r2SCAN meta-GGA gives Mn4FeNi15 [P4/mmm, #123] a Fe–Ni nearest-neighbor distance of 2.47 angstrom, a nearest-neighbour Ni–Ni distance of 2.47 angstrom and a Mn–Ni nearest-neighbor distance of 2.50 angstrom.
r2SCAN+rVV10 gives C10H7Fe2NO7Se2 [P-1, #2] a H–C nearest-neighbor distance of 1.08 angstrom, a C–O nearest-neighbor distance of 1.15 angstrom, a N–C nearest-neighbor distance of 1.38 angstrom, a Fe–C nearest-neighbor distance of 1.76 angstrom and a C–Se nearest-neighbor distance of 2.00 angstrom.
r2SCAN+rVV10 gives C10H14N2O6 [C2, #5] a H–O nearest-neighbor distance of 0.98 angstrom, a C–H nearest-neighbor distance of 1.08 angstrom, a C–O nearest-neighbor distance of 1.22 angstrom and a C–N nearest-neighbor distance of 1.36 angstrom.
r2SCAN+U predicts that K4CuZn3F12 [I4/mmm] has a Cu–F nearest-neighbor distance of 1.91 angstrom, a Zn–F nearest-neighbor distance of 2.00 angstrom and a K–F nearest-neighbor distance of 2.85 angstrom.
r2SCAN meta-GGA gives Sc3Ni3Al [Cmcm, #63] a nearest-neighbour Ni–Ni distance of 2.34 angstrom, a Ni–Al nearest-neighbor distance of 2.45 angstrom and a Sc–Ni nearest-neighbor distance of 2.61 angstrom.
r2SCAN meta-GGA gives LaGaSi [P6_3/mmc, #194] a Ga–Si nearest-neighbor distance of 2.41 angstrom, a La–Ga nearest-neighbor distance of 3.24 angstrom and a La–Si nearest-neighbor distance of 3.25 angstrom.
r2SCAN meta-GGA gives MnFe2Se4 [C2/m, #12] a Fe–Se nearest-neighbor distance of 2.39 angstrom and a Mn–Se nearest-neighbor distance of 2.59 angstrom.
r2SCAN meta-GGA predicts that Cu4Au4In [I4/m, #87] has a nearest-neighbour Cu–Cu distance of 2.36 angstrom, a Cu–Au nearest-neighbor distance of 2.60 angstrom and a Cu–In nearest-neighbor distance of 2.90 angstrom.
r2SCAN meta-GGA gives Ti3CAs [Cmcm, #63] a Ti–C nearest-neighbor distance of 2.11 angstrom and a Ti–As nearest-neighbor distance of 2.57 angstrom.
r2SCAN+rVV10 gives Zr3TiS8 [R-3m] a Ti–S nearest-neighbor distance of 2.46 angstrom and a Zr–S nearest-neighbor distance of 2.55 angstrom.
r2SCAN meta-GGA gives ZrTiGe [P-62m, #189] a Ti–Ge nearest-neighbor distance of 2.57 angstrom and a Zr–Ge nearest-neighbor distance of 2.85 angstrom.
r2SCAN+rVV10 predicts that Ba2LuAlSe5 [P-1] has an Al–Se nearest-neighbor distance of 2.34 angstrom, a Lu–Se nearest-neighbor distance of 2.74 angstrom and a Ba–Se nearest-neighbor distance of 3.21 angstrom.
r2SCAN+rVV10 predicts that SrTeSe2 [Cmc21] has a Te–Se nearest-neighbor distance of 2.59 angstrom and a Sr–Se nearest-neighbor distance of 3.15 angstrom.
r2SCAN meta-GGA predicts that Mn3Ni3AsP2 [P-62m, #189] has a Ni–P nearest-neighbor distance of 2.24 angstrom, a Ni–As nearest-neighbor distance of 2.40 angstrom and a Mn–As nearest-neighbor distance of 2.51 angstrom.
r2SCAN meta-GGA predicts that Ta2CoAs [Amm2, #38] has a Co–As nearest-neighbor distance of 2.32 angstrom and a Ta–Co nearest-neighbor distance of 2.63 angstrom.
r2SCAN meta-GGA gives Y2Ru2Sn2C [C2/m, #12] a Ru–C nearest-neighbor distance of 1.85 angstrom, a Ru–Sn nearest-neighbor distance of 2.62 angstrom and an Y–C nearest-neighbor distance of 2.70 angstrom.
r2SCAN meta-GGA gives Sb2O5 [Cmmm] a Sb–O nearest-neighbor distance of 1.89 angstrom.
r2SCAN meta-GGA predicts that Y6ZnSe3S2 [C2/m, #12] has an Y–Zn nearest-neighbor distance of 2.78 angstrom, an Y–S nearest-neighbor distance of 2.80 angstrom and an Y–Se nearest-neighbor distance of 2.91 angstrom.
r2SCAN+U gives CuHgH2F6 [P2_1/c, #14] a H–F nearest-neighbor distance of 1.04 angstrom, a Cu–F nearest-neighbor distance of 1.92 angstrom and a Hg–F nearest-neighbor distance of 2.12 angstrom.
r2SCAN+rVV10 gives KAgPo [P4/nmm, #129] an Ag–Po nearest-neighbor distance of 3.00 angstrom and a K–Ag nearest-neighbor distance of 3.55 angstrom.
r2SCAN+U gives CsTi3Si2O(PO4)6 [C2/c, #15] a P–O nearest-neighbor distance of 1.49 angstrom, a Si–O nearest-neighbor distance of 1.59 angstrom, a Ti–O nearest-neighbor distance of 1.92 angstrom and a Cs–O nearest-neighbor distance of 3.33 angstrom.
r2SCAN meta-GGA predicts that BiScF6 [R-3, #148] has a Sc–F nearest-neighbor distance of 2.02 angstrom and a Bi–F nearest-neighbor distance of 2.27 angstrom.
r2SCAN+rVV10 gives CsBaVS4 [P21/m] a V–S nearest-neighbor distance of 2.13 angstrom, a Ba–S nearest-neighbor distance of 3.14 angstrom and a Cs–S nearest-neighbor distance of 3.51 angstrom.
r2SCAN meta-GGA predicts that Hf6AlN [R-3, #148] has a Hf–N nearest-neighbor distance of 2.23 angstrom and a Hf–Al nearest-neighbor distance of 3.05 angstrom.
r2SCAN meta-GGA predicts that Na2AgF6 [P2_1/c, #14] has an Ag–F nearest-neighbor distance of 1.91 angstrom and a Na–F nearest-neighbor distance of 2.32 angstrom.
r2SCAN meta-GGA gives La4MgIn12 [Im-3m] a Mg–In nearest-neighbor distance of 2.92 angstrom, a nearest-neighbour In–In distance of 3.10 angstrom and a La–In nearest-neighbor distance of 3.43 angstrom.
r2SCAN+rVV10 predicts that Rb2PdI3Br [Amm2, #38] has a Pd–Br nearest-neighbor distance of 2.50 angstrom, a Pd–I nearest-neighbor distance of 2.61 angstrom and a Rb–Br nearest-neighbor distance of 3.46 angstrom.
r2SCAN+rVV10 predicts that RbPbScBr6 [P-31c, #163] has a Sc–Br nearest-neighbor distance of 2.66 angstrom, a Pb–Br nearest-neighbor distance of 3.01 angstrom and a Rb–Br nearest-neighbor distance of 3.36 angstrom.
r2SCAN+rVV10 predicts that NaTlCeS3 [P2_1/m, #11] has a Ce–S nearest-neighbor distance of 2.63 angstrom, a Na–S nearest-neighbor distance of 2.86 angstrom and a Tl–S nearest-neighbor distance of 2.99 angstrom.
r2SCAN meta-GGA predicts that Gd2Te4SO14 [P-1, #2] has a S–O nearest-neighbor distance of 1.47 angstrom, a Te–O nearest-neighbor distance of 1.84 angstrom and a Gd–O nearest-neighbor distance of 2.19 angstrom.
r2SCAN meta-GGA predicts that AuSiF6 [P-1, #2] has a Si–F nearest-neighbor distance of 1.64 angstrom and an Au–F nearest-neighbor distance of 2.13 angstrom.
r2SCAN+U gives ZnPuF5 [C2/c, #15] a Zn–F nearest-neighbor distance of 1.96 angstrom and a Pu–F nearest-neighbor distance of 2.24 angstrom.